- the gas-phase dissociative ionization e⁻ + AsO2(OH) → AsO2⁺ + OH + 2 e⁻: B2GP-PLYP-D3(BJ)//ωB97X-D3(BJ) (remark: not checked against measurements) thermodynamic threshold energy at 0 K 13.87 eV
- N vacancy close to the Si(001)/Si₃N₄ interface, 2.1 Å into the amorphous Si3N4 from interface 1, total charge +1, reaction: among the atoms of the N vacancy + H2, a step that breaks Si-Si and H-H and forms Si-H and Si-H: HISS (remark: one path at one site in one model; a more direct path may be much lower; not checked against measurements) forward reaction barrier 1.15 eV, barrier height for the reverse reaction 2.63 eV
- SiHN(CH₃)₂(ads) → SiN(CH₃)₂(ads) + H(ads) on Si-terminated C54-phase TiSi₂(111): r2SCAN+rVV10//rev-vdW-DF2 (remark: the same calculation in rev-vdW-DF2 missed its lab check) activation energy from the adsorbed reactant 0.53 eV
- bare Ru(0001) surface, reaction Hf(OtBu)4 → C16H35HfO4* + H* (by C-H scission; Hf(OtBu)4 = tetrakis(tert-butoxo)hafnium), 1.57 nm² cell: RPBE//r2SCAN+rVV10 (remark: r2SCAN+rVV10 missed its lab check on barriers) activation barrier from the adsorbed state 0.65 eV, apparent activation energy relative to the separated reactants 2.68 eV
- aluminum nitride, interstitial C (Cᵢ), net spin 0 μB at charge +4 and 1 μB at charge +3: DD-r2SCAN (remark: one charge is never the lowest (negative U); the same atoms are lower as another defect; an unsure charge correction; such values missed their lab check) reorganisation energy λ for q = +4, starting at the q = +3 equilibrium geometry 1.55 eV, Huang–Rhys factor in charge state +4, starting from the geometry of charge state +3 21, effective phonon energy ħΩ in charge state +4, along the +4/+3 configuration coordinate 71 meV, reorganisation energy λ for q = +3, starting at the q = +4 equilibrium geometry 1.34 eV, Huang–Rhys factor in charge state +3, starting from the geometry of charge state +4 19, effective phonon energy ħΩ in charge state +3, along the +4/+3 configuration coordinate 67 meV
- non-crystalline SiCN hydrogenated to 39 at.% H (cell formula Si₃₆N₂₂C₂₈H₅₄), one H2 molecule, at one cell's lowest site, centred 2.32 Å from the nearest atom of the undisturbed glass, closest contact H to H 2.29 Å: PBE0-D3(BJ) on r2SCAN+rVV10 geometries (remark: not checked against measurements; the glass is a bond-switching model) solution energy E_sol (gas-phase reference, negative = bound) -0.13 eV
- amorphous HfO2 with 6.7 OH per nm², Hf atom (bonded to 4 N, and to O of the surface) of intact adsorbed Hf(NMe2)4, coverage 0.84 per nm²: r2SCAN ΔSCF on r2SCAN+rVV10 geometries (remark: its lab check passed, but had no case like this; one small patch, and a learned potential made the glass; at best metastable, as a reacted form is lower; a bond of the surface opens; less sure for a transition metal in a compound) Hf 4f7/2 relative binding energy (substrate line set to zero) -0.44 eV, initial-state component of the Hf 4f7/2 binding energy shift with respect to the substrate line -0.53 eV, core-hole screening contribution to the Hf 4f7/2 BE shift relative to the substrate signal 0.09 eV
- gaseous Ta(O)Me2⁻, singlet, anion of: dimethyloxotantalum: r2SCAN-D4//ωB97X-D3(BJ) electronic energy of the triplet state with respect to the singlet state 0.33 eV
- gallium nitride (P6₃mc), ordered alloy with Si substituting for 1 of 8 N atoms, wurtzite structure, neutral Ga8N7Si cell of symmetry P3m1, in tension along [0001], other stresses relaxed: r2SCAN true stress σ at a tensile strain of 10% 21.5 GPa, true stress σ at a tensile strain of 10.3% 21.1 GPa, true stress σ at a tensile strain of 12.5% 17.4 GPa
- low-density amorphous structure of InGaZnO₄ at 4.75 grams per cubic centimetre, O atom (bonded to 1 In, 1 Ga and 1 Zn; 2.63 Å from the defect) at an O vacancy holding two H (charge +2; as one H on metal and a hydroxyl; the missing O was bonded to 2 In and 1 Ga; nearest metals Ga at 1.7 Å, In at 2.0 Å, In at 2.3 Å, In at 3.6 Å and Zn at 4.6 Å): r2SCAN (remark: not checked against measurements; a learned potential made the glass; without the cell's charged background, about 0.2 eV higher per unit of positive charge; with the core hole its sign may differ) O 1s XPS binding energy shift (initial-state approximation) referenced to the mean of all O sites in the defect-free film -0.07 eV, ΔE_B(O 1s, initial state) with respect to the same site in the defect-free cell 0.21 eV
- Si dangling bond (backed by three Si) near the interface of HfO2/nitrided SiO2 on Si(001), 1.1 Å into the Si from interface 1, the upper (001) face of Si against SiO2: HSE06 (remark: one site in one model) total spin magnetisation in charge state 0 1 μB, nearest-neighbor distance of the Si atom, to Si, charge state 0 2.256 angstrom, IAO atomic charge of Si for the defect in charge state 0 -0.07 e, Hirshfeld spin moment of the Si atom carrying the most spin, charge state 0 0.46 μB
- baddeleyite (zirconia), Sb dopant on a Zr site (Sb_Zr), charge 0, spin 1/2, about C1 symmetry, nucleus: O with 1 Sb at 2.04 Å and 2 Zr at 2.09 to 2.17 Å, 2.04 Å from the atom with the most spin: DD-PBE0 on HSE06 geometries (remark: this charge is never the stable one) isotropic ¹⁷O hyperfine constant A_iso -65.0 MHz, anisotropic ¹⁷O hyperfine coupling constant b (A∥ = a + 2b) -14.6 MHz, oxygen-17 quadrupole coupling constant (QCC) -4.56 MHz, local spin population from Voronoi analysis 0.089 electrons
- reactant complex of the gas-phase reaction Al(CH3CH(CH3)O)(CH3)2 + HOSiH2OSiH2OH → Al(OSiH2OSiH2OH)(CH3)2 + CH3CH(CH3)OH, singlet; path: proton relay through the neighboring OH; second reactant: a molecular model of a pair of neighbouring silanols; surface modeled: silica: ωB97X-D3(BJ) Al-O internuclear distance for the bond broken in going from reactants to products 1.76 angstrom, Al-O MBO (bond broken on reaction) 0.86, H-O distance (shorter bond that the reaction breaks) 0.97 Å, H-O Mayer bond order (shorter bond that the reaction breaks) 0.90, H-O distance (longer bond that the reaction breaks) 0.99 Å, H-O Mayer bond order (longer bond that the reaction breaks) 0.85
- the reaction C2H5* → CH3* + CH2* on Si-terminated tetragonal WSi2(112): rev-vdW-DF2 breaking C–C bond length in the transition state 2.08 angstrom, magnitude of the imaginary frequency at the transition state in the rigid-slab approximation 478 1/cm, net Bader charge of the adsorbate at the transition state -0.72 e, zero-point energy contribution to the forward activation barrier -0.09 eV
- perovskite-phase BaTiO₃ with 2 yttrium substituted for titanium and 1 oxygen vacancy for every 8 formula units, lowest arrangement found, stress-free, space group P1: r2SCAN+rVV10 (remark: not checked against measurements) Y effective coordination number 5.9, maximum Y displacement from the ideal position 0.08 angstrom, average Ti bond length 1.900 angstrom, shortest Ti–ligand distance 1.815 angstrom, Ti effective coordination number 4.5, maximum Ti displacement from the ideal position 0.28 angstrom
- the gas-phase dissociative ionization e⁻ + SeCl → Se + Cl⁺ + 2 e⁻: B2GP-PLYP-D3(BJ)//ωB97X-D3(BJ) (remark: not checked against measurements) thermodynamic threshold energy at 0 K 15.50 eV
- α-cristobalite SiO₂(101) surface with 4.9 single silanol groups per nm², ordered monolayer of the silanetriol C4H12O3Si (O-H* + R-Si(OH)3 → O-Si(OH)2R* + H2O, R = butyl): r2SCAN+rVV10 on rev-vdW-DF2 geometries (remark: this kind of calculation missed its lab check; the silanes aren't cross-linked) preferred areal density based on per-molecule energy (2.45 versus 4.9) 2.45 molecules/nm²
- substitutional N at the O site in a-InGaZnO with In:Ga:Zn = 5:1:6, at an O site originally bonded to Zn at 1.94 Å, Zn at 1.97 Å, Zn at 2.03 Å, In at 2.10 Å: DD-PBE0 (remark: a learned potential made the glass; not checked against measurements, and a related check on crystals missed; one site in one model) transition level ε(1+/1−) measured down from the CBM 0.73 eV, transition level ε(1+/1−) measured from the VBM 2.12 eV
- gaseous GeCl2I, name: dichloroiodogermyl radical: B2GP-PLYP-D3(BJ)//ωB97X-D3(BJ) (remark: not checked against measurements; probably a little low, as the bonds to iodine come out too short) EA (vertical) 2.89 eV, vertical detachment energy of the anion 4.21 eV
- gas-phase ion-pair formation e⁻ + AsMe2Ph → AsMePh⁺ + CH3⁻ + e⁻: ωB97M-V//ωB97X-D3(BJ) (remark: not checked against measurements) thermodynamic threshold energy at 0 K 9.80 eV
- reaction of OH⁻ with Si(OSiH₃)₃-GeH₃ in water, breaking the Si–Ge bond (cluster model of native-oxide-covered SiGe), 3 further explicit waters, etchant at 1 mol/L, associative path: ωB97M-V/SMD//B3LYP-D4 (remark: this method missed its lab check) free energy of the pre-reaction complex with respect to the isolated reactants at 25 °C 35.8 kJ/mol, first transition-state free energy referenced to the reactants at infinite separation (silicon–oxygen bond formation, 25 °C) 43.9 kJ/mol, Gibbs free energy at 25 °C of adduct intermediate Int1 referenced to the infinitely separated reactants -0.9 kJ/mol, free energy of the second transition state (Si–Ge bond breaking) relative to the isolated reactants at 25 °C 7.3 kJ/mol, G_rel of intermediate 2 after bond scission and attachment of a new group to the center (25 °C, reference: separated reactants) -42.9 kJ/mol, G_rel of the 3rd TS (H transfer, T = 25 °C, zero at separated reactants) -29.5 kJ/mol
- the asymmetric 90° grain boundary (-7 -4 5)/(1 -2 1) in θ-CuAl2: r2SCAN (remark: not checked against measurements) grain boundary energy 0.44 J m-2
- single substitutional O impurity in the surface plane of Cu(110), O relaxes off the site: rev-vdW-DF2 (remark: metastable, as the impurity lies lower away from the site) vertical position of O above the clean surface's outermost atoms 0.36 angstrom, shift of O from its lattice site 1.95 angstrom, shortest O–Cu distance 1.88 angstrom, Bader charge of the oxygen atom -0.93 e, largest atomic displacement in the host lattice 0.18 angstrom
- a regular Hf-O bond near the interface of amorphous HfO2 on amorphous In2O3, 1.5 Å into the amorphous HfO2 from interface 2, total charge 0, reaction: Hf-O + H2O → Hf-OH + H-O: r2SCAN+rVV10 (remark: one path at one site in one model; the bonds that change differ from those named; not checked against measurements) IS energy referenced to the separated reactants, neutral site and gas-phase H₂O -0.54 eV, E_TS − E(site⁰) − E(H₂O, gas) 0.19 eV, E_FS − E(site⁰) − E(H₂O, gas) -0.15 eV
- gas-phase dissociation TaCl4(OEt) → TaCl4 + OEt: r2SCAN-D4//ωB97X-D3(BJ) (remark: not checked against measurements; a structure keeps a stray imaginary mode) energy required to break the bond at T = 0 K 4.03 eV
- gas-phase dissociation GaCl2(OPh)⁻ → GaCl2⁻ + OPh: ωB97M-V//ωB97X-D3(BJ) (remark: not checked against measurements) dissociation energy at 0 K 1.65 eV
- monoclinic (P21/c) ZrO2 with La on 12.5% of the cation sites and compensating vacancies on 3.12% of the O sites, with the dopants filling adjacent cation planes in turn, normal to the polar phase's a axis, stress-free, Zr28La4O62 cell: PBEsol (remark: not checked against measurements) average high-frequency dielectric constant ε_∞ 5.21
- fluorinated anatase TiO2(101), with 5.2 terminal F and 5.2 bridging F per nm², band of the Ti-F stretch of F bonded to Ti (one mode per cell), 1.2 nm² cell: rev-vdW-DF2 average length of the bonds undergoing the stretching vibration 1.755 angstrom
- orthorhombic barium monosilicide (Cmcm), r2SCAN structure, axes c < a < b: PBEsol G/A (ballistic) across (111) 0.166 ×10¹⁵ S/m²
- amorphous HfO2 on amorphous InGaZn4O7, model's 21 O atoms bonded to four Hf in the amorphous HfO2 in a stack: PBEsol on HSE06 geometries (remark: atoms' shifts narrowly missed their lab check; one small model of the interface; includes this model's interface dipole) average initial-state oxygen 1s core-level binding energy shift with respect to the mean line position within the amorphous InGaZn₄O₇ -0.68 eV, lowest initial-state shift ΔE_B of the O 1s level relative to its mean in the interior of the amorphous InGaZn₄O₇ -1.26 eV, highest initial-state contribution to the oxygen 1s binding-energy shift relative to the mean line inside the a-InGaZn₄O₇ -0.31 eV
- InAs (F-43m), slip by 1/2[1-10] on (111), in the shuffle set, under 3% tensile strain along the plane's normal, counting the work against that constant stress: PBEsol on r2SCAN geometries (remark: not checked against measurements) unstable SFE with both in-plane and out-of-plane relaxation 708 mJ/m²
- zinc-blende boron nitride, Mg dopant on a B site (Mg_B): DD-RSH-CAM closest magnesium–nitrogen distance, charge state +1 1.83 angstrom, Mg dopant offset from the lattice site at q = +1 0.04 angstrom, closest magnesium–nitrogen distance, charge state 0 1.81 angstrom, Mg dopant offset from the lattice site at q = 0 0.02 angstrom, closest magnesium–nitrogen distance, charge state -1 1.81 angstrom, Mg dopant offset from the lattice site at q = -1 0.00 angstrom